Within harmonic transition-state theory on rev-vdW-DF2, the reaction AlH3(N(CH3)3)* → AlH2(N(CH3)3)* + H* on Al/Sc-terminated Al3Sc(111) precovered with 6.9 Cl per nm² (1.16 nm² cell) (remark: this method missed its lab check on clean surfaces' barriers; may be too fast, as any rise to the separated fragments isn't counted) is found to have a log10 of the reactive sticking coefficient at 300 °C, neglecting site blocking by the layer of 0.0.
Within r²SCAN+rVV10, pristine rutile TiO2(110) after adsorption of 2.6 HBr/nm² (lateral cell area of 1.15 nm²) (remark: from a provisional projection; sensitive to the slab's thickness) is found to have a mean H-O ICOHP for added H bonded to 1 O of -9.11 eV and an average H–O ICOBI of added H atoms coordinated to 1 O of 0.74.
A Ru dopant on a Be site in α-beryllia was studied in DFT-r2SCAN, where its nearest-neighbor Ru-O distance (charge state -3) equals 2.03 angstrom, its Δr(Ru) from the lattice site, q = -3 equals 0.26 angstrom, its nearest-neighbor Ru-O distance (charge state -4) equals 1.98 angstrom and its Δr(Ru) from the lattice site, q = -4 equals 0.55 angstrom.
Within DFT-PBEsol, wurtzite Al0.75Sc0.25N with Zn on 2.08% of the cation sites and O on 2.08% of the anion sites (stress-free, one quasi-random Al35Sc12ZnN47O cell) (remark: the same calculation in HSE06 missed its lab check) is found to have a calculated band gap Eg (counting any defect levels) of 3.30 eV.